{"formula": "orthorhombic MgPrPtIn3", "sg": "#51", "xc": "MVS", "density of states N(E) averaged over approximately E_F ± 0.4 eV [states/eV per atom]": 0.453, "spin polarisation of the electronic states near the Fermi level [%]": 63.83, "largest single-site spin moment (m_max) [μB]": 2.143}